Computed values

Ge1 Se4 Sn1 [P222<sub>1</sub>, no. 17], 2 + 2 superlattice by DFT (r2SCAN) => avg. distance from Sn to its 4 NNs 2.548 Å
Cu4 Ge1 S2 Sn1 Te4 [Pmm2, no. 25], 1 + 1 superlattice by DFT (r2SCAN) => avg. distance from Sn to its 4 NNs 2.676 Å